First-principles data

Within HSE06, F at an interstitial site paired with substitutional C on the O site in alpha-quartz silica [P3$_2$21] (charge 0, spin 1/2, about C1 symmetry, nucleus: O with 2 Si at 1.61 to 1.62 Å, 2.79 Å from the atom with the most spin) is found to have a p-projected spin magnetization within the atom's PAW sphere of 0.012 electrons.
Substitutional Cu on the Hf site in monoclinic hafnium oxide (charge +1, spin 1, about C1 symmetry, nucleus: O with 1 Cu at 1.84 Å and 2 Hf at 2.32 to 2.41 Å, with the most spin) was studied in HSE06 (remark: a lower, rearranged state exists; the ground state is unsure), where its p-projected spin magnetization within the atom's PAW sphere equals 0.723 electrons.
Within HSE06, a vacancy on the O sublattice in corundum (alumina) (charge -1, spin 1/2, about C1 symmetry, nucleus: O with 4 Al at 1.81 to 2.02 Å, 4.29 Å from the atom with the most spin) (remark: this charge is never the stable one) is found to have a p-projected spin magnetization within the atom's PAW sphere of 0.030 electrons.
O at an interstitial site paired with a vacancy on the Si sublattice in beta-silicon nitride [P6$_3$/m] (charge +3, spin 1/2, about C1 symmetry, nucleus: N with 1 O at 1.41 Å and 2 Si at 1.72 to 1.74 Å, 2.26 Å from the atom with the most spin) was studied in HSE06, where its p-projected spin magnetization within the atom's PAW sphere equals 0.011 electrons.